Computed values

Ta substituting for Sc at the Σ5 (210)[001] symmetric tilt grain boundary in L12 Al3Sc, most stable site, one solute atom per 1.12 nm² by DFT (r2SCAN) → r_min(Ta–Al) measured from the solute 2.75 Å, Voronoi polyhedral volume of the Ta solute atom 17.1 Å3